Simulation summary

PBEsol gives Ni3AgCu2Sn2 in Cmmm, orthorhombic a theoretical E_gap of 0.00 eV.
HSE06 gives ordered Rb0.5K0.5H2N in Pm, monoclinic a theoretical E_gap of 3.67 eV.
PBE predicts that VCoNiSi6 in I4mm, tetragonal (biaxial ε_∥ = +2%, (001) plane) has a lattice parameter a of 3.696 Å, a c-axis length of 18.46 Å, a density of 4.439 g/cc, an average nearest-neighbor distance of 2.348 Å, a shortest center-to-vertex distance in the Ni coordination polyhedron of 2.340 Å and a longest Ni–X distance (X = first-shell neighbor) of 2.354 Å.
MACE-MPA-0 (machine-learned potential) gives Fe5Pd in P-3m1, trigonal (remark: not the ground state) a lowest zone-center optical phonon frequency (negative if imaginary) of -67.93 cm⁻¹.
PBE gives Cr3Ga in Pm-3n a mean density of states in a window of roughly ±0.2 eV centred on E_F of 0.660 states/eV per atom.
LDA gives TiGaO3 in R3c, rhombohedral a density of 5.569 g/cc, an average nearest-neighbor distance of 1.923 Å, a lattice parameter a of 5.038 Å, a c-axis length of 13.48 Å and a mean Ga-site bond distance (CN = 6) of 2.014 Å.
PBE predicts that AlSb in F-43m (-1% uniaxial strain along [111]) has an E_strain of 0.855 meV per atom and a longitudinal stress in uniaxial tension (+) or compression (−) of -0.883 GPa.
optB86b-vdW predicts that ordered Sn0.2Ge0.4Si0.4 in Cm, monoclinic (remark: doubtful: it includes the strain energy of another functional's geometry) has a heat of formation of 0.07 eV/atom.
PW91 predicts that AuCu3Ge4 in P2/m, monoclinic has a volume of 17.1 Å^3/atom.
SevenNet-l3i5 (machine-learned potential) gives Ca2In3As3 in P4mm, tetragonal (+1% strain along [110], no Poisson relaxation) an E_strain of 0.233 meV per atom and a longitudinal stress in uniaxial tension (+) or compression (−) of 0.279 GPa.
PBEsol gives ordered Mo0.5W0.5Ge in P2_1, monoclinic a theoretical E_gap of 0.00 eV.
SCAN predicts that CdMnSe2 in R3m, rhombohedral (remark: doubtful: it includes the strain energy of another functional's geometry) has a heat of formation of -0.75 eV/atom.
LDA predicts that Heusler TiAlRu2 in Fm-3m, cubic has a volume of 13.4 Å^3/atom.
HSE06@PBE gives ordered W0.5Mo0.5Te2 in Cm, monoclinic a theoretical minimum direct band gap of 1.484 eV.
PBE+D3(BJ) gives SnZnO2 in P4mm, tetragonal (remark: doubtful: the cell is unstable against strain in DFT) an elastic modulus C11 of 90.74 GPa, an elastic modulus C12 of 83.96 GPa, an elastic modulus C13 of 9.59 GPa, an elastic modulus C33 of 20.30 GPa and an elastic modulus C44 of -5.15 GPa.
PET-OMat-S (machine-learned potential) gives NaAg3Cl4 in P-43m, cubic a heat of formation of -0.92 eV/atom.